formula	case	functional	remark	integrated IR absorption intensity per cell, polarised along the surface normal [km/mol]
α-cristobalite SiO2(101) with a single-silanol density of 4.9 nm⁻²	band of the Si-O stretch of O bonded to Si and Y (the lower in wavenumber of 2 such; one mode per cell) at the reacting site after the step Y-O-H* + HfCl4 → Y-O-HfCl3* + HCl (earlier: YCp3 binds at O-H and loses Cp as CpH, then H2O replaces the grafted group's Cp with OH, releasing CpH (twice)), 1.6 nm² supercell	r2SCAN+rVV10	not checked against measurements; one OH had gained or lost an atom beforehand, which the equation doesn't show; the product may have lower forms	0.2